Computed values

crystal, space group, method, average volume per atom [A^3/atom]
Zr4Fe7Ge6, "Im-3m, No. 229", r²SCAN, 15.1
Ca2PdSn3, Cm, r²SCAN, 25.4
HoErCF2, "P3m1, No. 156", r²SCAN, 14.2
CaEu2MoO6, "P2_1/c, No. 14", r²SCAN, 13.4
Ho4PdGa12, Im-3m, r²SCAN, 18.3
Na5CeO5, "C2/m, No. 12", r²SCAN, 14.5
Sc8Fe2Pd, "C2/m, No. 12", r²SCAN, 20.9
Nd5V2O12, "P-1, No. 2", r²SCAN+U, 14.3